DFT results

gallium zinc oxide (amorphous, 1 Ga per 5 Zn), Zn atom (bonded to 4 O; 2.57 Å from the defect) at interstitial H (charge +1; as a hydroxyl; nearest metals Zn at 2.3 Å, Zn at 2.3 Å, Zn at 2.4 Å, Zn at 2.6 Å and Zn at 2.9 Å) by HSE06 on r²SCAN geometries (remark: such values missed their lab check; a learned potential made the glass) → ⁶⁷Zn C_Q 13.3 MHz
amorphous In-Zn oxide (In:Zn = 1:5), Zn atom (bonded to 4 O; 2.49 Å from the defect) at interstitial H (charge -1; as a hydroxyl; nearest metals Zn at 2.5 Å, Zn at 2.5 Å, Zn at 2.5 Å, Zn at 2.6 Å and Zn at 3.1 Å) by HSE06 on r²SCAN geometries (remark: such values missed their lab check; a learned potential made the glass; it may ionize in a larger cell; metals trap two of the electrons, and in HSE06 such forms are almost never as stable as charge +1) → ⁶⁷Zn C_Q -26.7 MHz
amorphous multicomponent oxide with In, Ga and Zn cations in a mole ratio of 3:2:1, Zn atom (bonded to 4 O; 3.11 Å from the defect) at interstitial H (charge +1; as a hydroxyl; nearest metals In at 2.6 Å, In at 2.7 Å, In at 2.7 Å, Ga at 2.8 Å and In at 3.0 Å) by DFT (r2SCAN) (remark: such values missed their lab check; a learned potential made the glass) → ⁶⁷Zn C_Q 17.7 MHz, asymmetry parameter of the nuclear quadrupole interaction 0.47
amorphous multicomponent oxide with In, Ga and Zn cations in a mole ratio of 1:3:6, Zn atom (bonded to 5 O at 1.99 to 2.40 Å), quenched sample no. 8, free of defects by LAK on r²SCAN geometries (remark: such values missed their lab check; a learned potential made the glass) → ⁶⁷Zn C_Q 9.8 MHz
amorphous InGaZnO4 (cooled at 3 K/ps), Zn atom (bonded to 4 O; 3.37 Å from the defect) at an O vacancy (charge +2; the missing O was bonded to 1 In and 1 Ga; nearest metals In at 2.3 Å, Zn at 2.9 Å, Ga at 3.1 Å, In at 3.2 Å and In at 3.3 Å) by DFT (r2SCAN) (remark: such values missed their lab check; a learned potential made the glass; includes a lasting rearrangement of the glass) → ⁶⁷Zn C_Q -20.6 MHz, asymmetry parameter of the nuclear quadrupole interaction 0.41
indium zinc oxide (amorphous, 2 In per 1 Zn), Zn atom (bonded to 5 O at 1.99 to 2.27 Å), quenched sample no. 4, free of defects by LAK on r²SCAN geometries (remark: such values missed their lab check; a learned potential made the glass) → ⁶⁷Zn C_Q 14.7 MHz
indium zinc oxide (amorphous, 1 In per 2 Zn), Zn atom (bonded to 5 O; 3.23 Å from the defect) at an O vacancy (charge 0; the missing O was bonded to 2 In and 1 Zn; nearest metals In at 1.6 Å, Zn at 1.6 Å, In at 2.1 Å, Zn at 2.9 Å and Zn at 3.2 Å) by HSE06 on r²SCAN geometries (remark: such values missed their lab check; a learned potential made the glass; the sign means little, as η is near 1) → ⁶⁷Zn C_Q 15.4 MHz
gallium zinc oxide (amorphous, 1 Ga per 1 Zn), Zn atom (bonded to 4 O at 1.93 to 2.02 Å), quenched sample no. 7, free of defects by LAK on r²SCAN geometries (remark: such values missed their lab check; a learned potential made the glass) → ⁶⁷Zn C_Q -18.7 MHz
amorphous multicomponent oxide with In, Ga and Zn cations in a mole ratio of 2:3:1, Zn atom (bonded to 4 O and 1 H; to 4 O without the defect; 1.92 Å from the defect) at an O vacancy holding one H (charge +1; as H on metal; the missing O was bonded to 1 In, 1 Ga and 1 Zn; nearest metals In at 1.7 Å, Zn at 2.1 Å, Ga at 2.4 Å, In at 3.2 Å and In at 3.4 Å) by HSE06 on r²SCAN geometries (remark: such values missed their lab check; a learned potential made the glass; includes a lasting rearrangement of the glass) → ⁶⁷Zn C_Q 13.6 MHz
gallium zinc oxide (amorphous, 1 Ga per 2 Zn), Zn atom (neighbours O at 1.90, 1.94 and 2.09 Å; H at 1.68 Å; nearest metal Zn at 3.04 Å; 1.68 Å from the defect) at an O vacancy holding one H (charge +1; as H on metal; the missing O was bonded to 1 Ga and 3 Zn; nearest metals Zn at 1.7 Å, Zn at 2.3 Å, Zn at 2.5 Å, Zn at 2.6 Å and Ga at 3.3 Å) by LAK on r²SCAN geometries (remark: such values missed their lab check; a learned potential made the glass; includes a lasting rearrangement of the glass; the sign means little, as η is near 1) → ⁶⁷Zn C_Q -19.8 MHz, asymmetry parameter of the nuclear quadrupole interaction 0.98
amorphous In-Zn oxide (In:Zn = 1:1), Zn atom (bonded to 4 O; 2.47 Å from the defect) at interstitial H (charge +1; as a hydroxyl; nearest metals Zn at 2.5 Å, Zn at 2.5 Å, In at 2.6 Å, Zn at 2.9 Å and Zn at 2.9 Å) by HSE06 on r²SCAN geometries (remark: such values missed their lab check; a learned potential made the glass) → ⁶⁷Zn C_Q -27.0 MHz
gallium zinc oxide (amorphous, 2 Ga per 1 Zn), Zn atom (neighbours O at 1.92, 2.12, 2.23 and 2.32 Å; H at 1.66 Å; nearest metal Ga at 2.90 Å; 1.66 Å from the defect) at interstitial H (charge -1; as H on metal; nearest metals Zn at 1.7 Å, Ga at 1.7 Å, Ga at 3.2 Å, Ga at 3.3 Å and Ga at 3.4 Å) by LAK on r²SCAN geometries (remark: such values missed their lab check; a learned potential made the glass; usually not the lowest form at this charge; includes a lasting rearrangement of the glass) → ⁶⁷Zn C_Q -22.7 MHz, asymmetry parameter of the nuclear quadrupole interaction 0.74
amorphous multicomponent oxide with In, Ga and Zn cations in a mole ratio of 2:1:3, Zn atom (bonded to 4 O; 2.63 Å from the defect) at interstitial H (charge -1; as a hydroxyl; nearest metals Zn at 2.5 Å, Zn at 2.6 Å, Zn at 2.6 Å, Ga at 2.7 Å and In at 2.7 Å) by LAK on r²SCAN geometries (remark: such values missed their lab check; a learned potential made the glass; it may ionize in a larger cell; metals trap two of the electrons, and in HSE06 such forms are almost never as stable as charge +1) → ⁶⁷Zn C_Q 12.8 MHz
amorphous multicomponent oxide with In, Ga and Zn cations in a mole ratio of 1:1:2, Zn atom (bonded to 4 O; to 5 O without the defect; 2.95 Å from the defect) at interstitial H (charge -1; as H on metal; nearest metals Ga at 1.7 Å, In at 1.9 Å, Zn at 2.8 Å, Zn at 2.9 Å and Zn at 3.2 Å) by DFT (r2SCAN) (remark: such values missed their lab check; a learned potential made the glass; usually not the lowest form at this charge) → ⁶⁷Zn C_Q 31.1 MHz, asymmetry parameter of the nuclear quadrupole interaction 0.27
amorphous In-Ga-Zn oxide (In:Ga:Zn = 5:1:6), Zn atom (bonded to 4 O; to 5 O without the defect; 2.85 Å from the defect) at an O vacancy with one H 3.3 Å away (charge -1; as H on metal; the missing O was bonded to 2 In and 2 Zn; the metals nearest to the vacant site are In at 1.6 Å, Zn at 1.8 Å, Zn at 2.0 Å, Zn at 2.3 Å and Zn at 3.6 Å) by LAK on r²SCAN geometries (remark: such values missed their lab check; a learned potential made the glass; it may ionize in a larger cell; metals trap two of the electrons, and in HSE06 such forms are almost never as stable as charge +1; the sign means little, as η is near 1) → ⁶⁷Zn C_Q -14.1 MHz
amorphous multicomponent oxide with In, Ga and Zn cations in a mole ratio of 1:2:1, Zn atom (bonded to 5 O; to 4 O without the defect; 3.47 Å from the defect) at an O vacancy holding one H (charge +1; as H on metal; the missing O was bonded to 2 Ga and 1 Zn; nearest metals Ga at 1.6 Å, Zn at 2.6 Å, Ga at 2.7 Å, Ga at 2.9 Å and Ga at 3.1 Å) by HSE06 on r²SCAN geometries (remark: such values missed their lab check; a learned potential made the glass) → ⁶⁷Zn C_Q -41.4 MHz
amorphous multicomponent oxide with In, Ga and Zn cations in a mole ratio of 1:3:2, Zn atom (bonded to 5 O; to 4 O without the defect; 3.75 Å from the defect) at interstitial H (charge -1; as H on metal; nearest metals Ga at 1.8 Å, Zn at 1.8 Å, Zn at 2.8 Å, In at 2.9 Å and Ga at 3.1 Å) by HSE06 on r²SCAN geometries (remark: such values missed their lab check; a learned potential made the glass; usually not the lowest form at this charge) → ⁶⁷Zn C_Q 22.9 MHz
amorphous multicomponent oxide with In, Ga and Zn cations in a mole ratio of 2:1:1, Zn atom (bonded to 5 O and 1 H; to 5 O without the defect; 2.12 Å from the defect) at an O vacancy with one H 2.1 Å away (charge -1; as H on metal; the missing O was bonded to 2 Ga and 1 Zn; the metals nearest to the vacant site are Ga at 1.6 Å, Zn at 1.9 Å, Ga at 1.9 Å, Ga at 2.7 Å and Zn at 3.4 Å) by DFT (r2SCAN) (remark: such values missed their lab check; a learned potential made the glass; it may ionize in a larger cell; metals trap two of the electrons, and in HSE06 such forms are almost never as stable as charge +1) → ⁶⁷Zn C_Q 14.5 MHz, asymmetry parameter of the nuclear quadrupole interaction 0.87
indium zinc oxide (amorphous, 1 In per 3 Zn), Zn atom (bonded to 4 O; 3.94 Å from the defect) at interstitial H (charge -1; as H on metal; nearest metals Zn at 1.6 Å, Zn at 1.7 Å, In at 3.0 Å, Zn at 3.0 Å and In at 3.1 Å) by DFT (r2SCAN) (remark: such values missed their lab check; a learned potential made the glass; the structure isn't a minimum in HSE06; usually not the lowest form at this charge) → ⁶⁷Zn C_Q 17.4 MHz, asymmetry parameter of the nuclear quadrupole interaction 0.63
gallium zinc oxide (amorphous, 5 Ga per 1 Zn), Zn atom (bonded to 4 O; 3.49 Å from the defect) at an O vacancy holding one H (charge +1; as H on metal; the missing O was bonded to 2 Ga and 1 Zn; nearest metals Ga at 1.7 Å, Zn at 2.0 Å, Ga at 2.5 Å, Ga at 2.8 Å and Ga at 3.2 Å) by HSE06 on r²SCAN geometries (remark: such values missed their lab check; a learned potential made the glass) → ⁶⁷Zn C_Q 44.3 MHz
amorphous multicomponent oxide with In, Ga and Zn cations in a mole ratio of 5:1:3, Zn atom (bonded to 4 O; 3.11 Å from the defect) at interstitial H (charge -1; as a hydroxyl; nearest metals Zn at 2.4 Å, Zn at 2.5 Å, In at 2.7 Å, In at 3.0 Å and Zn at 3.1 Å) by DFT (r2SCAN) (remark: such values missed their lab check; a learned potential made the glass; it may ionize in a larger cell; metals trap two of the electrons, and in HSE06 such forms are almost never as stable as charge +1) → ⁶⁷Zn C_Q 15.1 MHz, asymmetry parameter of the nuclear quadrupole interaction 0.53
amorphous In-Ga-Zn oxide (In:Ga:Zn = 3:1:1), Zn atom (bonded to 5 O; 2.59 Å from the defect) at interstitial H (charge -1; as a hydroxyl; nearest metals In at 2.3 Å, Zn at 2.3 Å, Zn at 2.6 Å, In at 2.7 Å and In at 2.8 Å) by HSE06 on r²SCAN geometries (remark: such values missed their lab check; a learned potential made the glass; it may ionize in a larger cell; metals trap two of the electrons, and in HSE06 such forms are almost never as stable as charge +1) → ⁶⁷Zn C_Q -19.8 MHz